DFT results

Compound & Space group & Case & Functional & Remark & Result \\
\hline
W & Im3̄m & substitutional Ru on the W site at the 1/2⟨111⟩ edge dislocation, slip vector 1/2⟨111⟩ on (110), line sense along ⟨112⟩, one defect per 7.7 Å of dislocation length & DFT (PBEsol) & the same calculation in r2SCAN missed its lab check & defect–dislocation binding energy, positive for attraction 1.25 eV \\
AlEt3 adsorbed on fluorinated monoclinic ZrO2(-111), with 18.0 F per nm² & - & 0.75 intact molecules per nm² & r2SCAN+rVV10 & partly dissociated, with a bond stretched by over 18%; the surface is metastable, as it has a lower form; a bond of the surface opens & net Bader charge of the adsorbate 0.41 e; adsorption-induced vacuum level shift -0.67 eV \\
a-Al₂O₃ with an OH site density of 7.2 sites/nm² & - & reaction MoCl5 → MoCl4* + Cl* at a full inhibitor layer of dichlorodimethylsilane (bound by SiMe2Cl2 + H* → SiC2H6Cl* + HCl; 3.6 per nm²), 1.11 nm² slab cell, gas phase at 10 Pa & transition-state theory on optB88-vdW//r2SCAN+rVV10 & not checked against measurements; a surface atom is drawn up, over an unknown barrier; an inhibitor lifts off the surface, over an unknown barrier; from a constrained structure, not a true saddle; includes a rearrangement of the surface; one patch of a glass that a learned potential made; other bonds change too; the slab has a lower form; the top may be a constrained point on the way into the layer; with estimated vibrations & log10 of the forward rate constant from the adsorbed state (s⁻¹) at 400 °C -15.1 \\
aqueous half-reaction [RuO2F2(H2O)] + H2O + 2 e⁻ ⇌ [RuF2(OH)4]²⁻ & - & - & ωB97M-V/C-PCM//B3LYP-D4 with no outer waters and a literature proton hydration energy & the same calculation in ωB97M-V/SMD missed its lab check & E°_red (vs. SHE) 1.15 V \\
gaseous SiCl2(OiPr) & - & name: dichloro(isopropoxo)silicon & ωB97X-D3(BJ) & - & minimum center–ligand bond length r(Si–Cl) 2.046 Å; maximum Si–Cl distance (central atom to ligand) 2.063 Å; silicon–oxygen distance 1.623 Å; angle between two Si–Cl bonds 109 deg; narrowest Cl–Si–O angle 107 deg; largest chlorine–silicon–oxygen bond angle 110 deg \\
Hf₀.₅Zr₀.₅O₂ (polar orthorhombic, No. 29) doped with Al and Ta on 6.25% and 6.25% of the cation sites respectively & - & stress-free boundary conditions, one quasirandom Hf₁₄Zr₁₄Al₂Ta₂O₆₄ simulation cell, whole-cell polarization switching that swaps polar and spacer layers & DFT-LDA & the same calculation in r2SCAN+rVV10 missed its lab check; another path to the same state is lower; real films switch at far lower fields & Ec,int from the path's maximum slope, forward direction 16.8 MV/cm; intrinsic Ec from the steepest slope of the path (backward) 14.8 MV/cm \\
hydroxylated α-cristobalite SiO₂(101) (4.9 single silanols/nm²) after adsorption of 3.7 HF/nm² & - & lateral cell area of 1.63 nm² & r2SCAN+rVV10 & - & vacuum level shift relative to the unmodified surface, referenced to the electrostatic potential deep in the slab 0.56 eV \\
reaction HF + Si(OH)₃(OGa(OH)₂(H₂O)) → Si(OH)₄ + GaF(OH)₂(H₂O) in aqueous solution & - & 1 M undissociated species in pure water, implicit solvent only & ωB97M-V/C-PCM//B3LYP-D4 & checked against only a few measurements & ΔG_rxn at 25 °C -22.4 kJ mol⁻¹ \\
Si(100)-(2×1):H with one H on each dimer atom & - & etch step (*Si)2(*SiH)SiH + HF(g) → (*Si)2SiHF + *SiH2 (HF breaking the Si-Si dimer bond), lateral cell area of 1.18 nm² & RPBE//r2SCAN+rVV10 & r2SCAN+rVV10 missed its lab check on barriers & reaction barrier with respect to the adsorbed reactant 1.50 eV; TS energy relative to separated reactants 1.54 eV; reverse barrier 2.30 eV; maximum energy climb along the reaction path, from any state to a later one 1.54 eV \\
an O vacancy near the interface of amorphous HfO2 on amorphous InGa3Zn2O8 & - & 5.0 Å into the amorphous InGa3Zn2O8 from interface 1, at a site bonded to 2 Ga + 1 Zn & DFT (r2SCAN) & one site in one model; shallow levels aren't counted; includes a wider rearrangement of the stack; a lower structure may be missing & charge state stable throughout the band gap of amorphous InGa₃Zn₂O₈ 2 e \\
pristine TiN(100) & - & reaction Ru(tmm)(CO)3 → RuC7H6O3* (in which its C bonds to the surface's N; Ru(tmm)(CO)3 = tricarbonyl(trimethylenemethane)ruthenium), lateral cell area: 1.16 nm² & rev-vdW-DF2//r2SCAN+rVV10 & not checked against measurements & adsorbed-product state energy with respect to the isolated reactants -0.96 eV \\
H2 adsorbed on bare MgO(100) & - & coverage 0.71 per nm², intact & r2SCAN+rVV10 & - & E_ads (negative for stable adsorption) -0.08 eV \\
gaseous HiPr-amd & - & name: N,N'-diisopropylacetamidine & ωB97X-D3(BJ) & - & nitrogen–hydrogen bond length 1.006 Å \\
the gas-phase dissociation CdCl2⁻ → CdCl⁻ + Cl & - & - & ωB97M-V//ωB97X-D3(BJ) & not checked against measurements & ΔE of dissociation at 0 K 3.15 eV \\
exchange reaction Si(CH₃)₃(N(CH₃)₂) (g) + Zn(C₂H₅)₂ (g) → Si(CH₂CH₃)(CH₃)₂(N(CH₃)₂) (g) + Zn(C₂H₅)(CH₃) (g) & - & - & PW6B95-D3(BJ)//ωB97X-D3(BJ) & not checked against measurements & enthalpy of reaction at 298 K -10.8 kJ mol⁻¹ \\
Cu at the coincidence interface of Mo(001) with TiN(001) & - & one solute atom per 0.79 nm², matched at 8:9 surface cells, rotated by 45°, TiN strained by -0.7% and -0.7% & RPBE & not checked against measurements; an idealized interface, with no sites tried inside the TiN & min E_seg vs. substitutional solute in bulk Mo (E_seg < 0: segregation favored) -2.07 eV \\
transition state for diffusion of N into the Si-terminated tetragonal MoSi2(112) surface & - & 1.2 nitrogen atoms nm⁻², on the path linking the energetically preferred surface and subsurface (to 2.15 Å depth) positions & rev-vdW-DF2 & - & vertical position of N above the clean surface's outermost atoms -0.39 Å; N–Si NN distance 1.71 Å; Bader charge on N -1.92 e \\
amorphous indium gallium zinc oxide with an atomic ratio of In:Ga:Zn = 2:1:2 & - & O atom (bonded to 3 In and 1 Zn; to 2 In and 1 Zn without the defect; 3.90 Å from the defect) at an O vacancy holding two H (charge +2; as one H on metal and a hydroxyl; the missing O was bonded to 2 In and 2 Zn; nearest metals In at 2.2 Å, In at 2.6 Å, Zn at 2.7 Å, Zn at 3.0 Å and In at 3.8 Å) & DFT (r2SCAN) & not checked against measurements; a learned potential made the glass; the structure isn't a minimum in HSE06; without the cell's charged background, about 0.2 eV higher per unit of positive charge; with the core hole its sign may differ & initial-state contribution to the O 1s binding energy shift from the average over O atoms in the defect-free film -0.06 eV; ΔEB(O 1s, initial state) with respect to the same site in the defect-free cell 0.32 eV \\
reaction of Sn(CH₃)₄ with SiH₄ to form Sn(SiH₃)(CH₃)₃ and CH₄ in the gas phase & - & - & transition-state theory with Eckart tunneling on ωB97M-V//ωB97X-D3(BJ) & not checked against measurements & log10(k∞/k_coll) at 100 °C -41.0; log10(k∞/k_coll) at 200 °C -33.0; log10(k∞/k_coll) at 300 °C -27.8; log10(k∞/k_coll) at 400 °C -24.0 \\
gaseous ClO & - & name: chlorine monoxide & binary-encounter-Bethe (BEB) theory on Hartree-Fock orbitals with an ωB97M-V threshold & not checked against measurements & peak position of the electron-impact ionization cross section 86 eV \\
CaTiO₃ (perovskite) & - & stress-free Pnma structure, pseudocubic axes a ≤ b ≤ c, single domain, 0 K, constant strain & r2SCAN+rVV10 with PBEsol's Born charges and ε∞ & this method missed its lab check; the soft mode is very sensitive to the pseudopotentials; r2SCAN+rVV10 overestimates undoped CaTiO3's permittivity & c-axis large-signal dielectric constant κ for a ±1 MV/cm field swing 191; induced polarisation along the c axis at 1 MV/cm 16.84 μC/cm2; stored energy density at 1 MV/cm along the c axis 5.67 J/cm³ \\
reaction Ru(dmbd)* → Ru* + dmbd* on Ru/Si-terminated CsCl-type RuSi(110) & - & dmbd: 2,3-dimethylbutadiene & rev-vdW-DF2 & this method puts whole depositions too far uphill & reaction energy E_rxn, non-interacting separate adsorbates 1.11 eV \\
ZnGaInO₄ & P2/m & V_Zn-V_O, Ga and Zn ordered in rows, charge 0, on the O site with 2 Ga at 1.88 to 2.15 Å and 2 Zn at 1.97 Å, atom: O with 2 Ga at 1.83 Å and 1 Zn at 2.14 Å, 2.1 Å from the defect & r2SCAN ΔSCF & such values missed their lab check & ΔEB(O 1s) relative to the same site in the perfect lattice -0.90 eV; O 1s BE shift referenced to the mean over O sites in the pristine host -0.63 eV; initial-state contribution to the O 1s core-level shift relative to the same site in the perfect crystal -0.97 eV; screening contribution to the O 1s binding-energy shift with respect to the corresponding site in the pristine crystal 0.07 eV \\
subsurface H_i in WSi₂(112) (tetragonal, Si termination) & - & H: 1.2 at./nm², strongest-binding site ≤ 2.15 Å deep & rev-vdW-DF2 & - & vertical position of H above the clean surface's outermost atoms -2.76 Å; H–Si NN distance 1.76 Å; H–W NN distance 1.79 Å; Bader charge on H -0.52 e \\
all-amorphous Al₂O₃-on-SiO₂ stack & - & O atom (bonded to 1 Si at 1.61 Å and 1 Al at 1.72 Å with an angle of 122°; 4.0 Å from the defect's centre; 0.8 Å into the amorphous SiO2 from the interface) at interstitial H (charge -1; 0.3 Å into the amorphous SiO2 from the interface) in a stack & HSE06 ΔSCF & atoms' shifts narrowly missed their lab check; one small model of the interface; includes a wider rearrangement of the stack; atoms move off their sites; not converged with the cell's size & ΔEB(O 1s) relative to the same atom in the defect-free system -1.35 eV \\
3R-MoS2 & R3m & interstitial Cr & hybrid DFT (HSE06) & a lower state may be missing; this method missed its lab check & max. stable charge state q 2 e; lowest stable net charge 0.00 e \\
the gas-phase dissociative ionization e⁻ + Cu(OEt) → Cu + OEt⁺ (rearranged) + 2 e⁻ & - & - & CCSD(T)//ωB97X-D3(BJ) & not checked against measurements & thermochemical threshold Eth(0 K) 9.04 eV \\
single gas-phase pair of neutral Sb and Hf atoms & - & lowest state found, a positive value means Hf is the positive end of the dipole & scalar-relativistic r2SCAN & - & dipole moment μ at an interatomic distance of 0.9 Å 5.29 D; dipole moment μ at an interatomic distance of 1 Å 5.13 D; dipole moment μ at an interatomic distance of 1.1 Å 2.26 D; dipole moment μ at an interatomic distance of 1.2 Å 2.42 D; dipole moment μ at an interatomic distance of 1.3 Å 2.39 D; dipole moment μ at an interatomic distance of 1.4 Å 2.18 D \\
amorphous indium gallium zinc oxide with an atomic ratio of In:Ga:Zn = 1:2:1 & - & O atom (bonded to 1 In, 2 Ga and 1 Zn; 2.48 Å from the defect) at an O vacancy holding one H (charge +1; as H on metal; the missing O was bonded to 1 Ga and 3 Zn; nearest metals Zn at 1.7 Å, Zn at 1.9 Å, Zn at 2.1 Å, Ga at 2.7 Å and In at 3.5 Å) & LAK on r2SCAN geometries & such values missed their lab check; a learned potential made the glass; the sign means little, as η is near 1 & ¹⁷O NMR quadrupolar coupling parameter C_Q -2.33 MHz \\
a 4-atom W cluster on Al(111) & - & unreacted with the surface & DFT (PBEsol) & the same calculation in r2SCAN+rVV10 missed its lab check; rests on an intact structure that is metastable against reacting with the surface & energy of the heaped or upright form less the flat-lying form 0.87 eV \\
H₂O on O/Ru(0001) at an O precoverage of 11.8 atoms/nm² & - & simulation cell of 1.02 nm² in the surface plane & RPBE//rev-vdW-DF2 & the same calculation in rev-vdW-DF2 missed its lab check on clean surfaces; the layer rearranges into a higher form than its reference, and a lower one may exist & adsorption energy (negative values indicate binding) -0.62 eV; weakening of adsorption relative to the clean surface (positive if weaker) -0.45 eV \\
monoclinic HfO₂ & - & Mo_Hf, ground-state structure at each charge state q & DD-r2SCAN & not checked against measurements & relaxation volume for q = +1, EF at the VBM -5.2 Å3; relaxation volume in charge state +1 with the Fermi level at the conduction band minimum -4.0 Å3 \\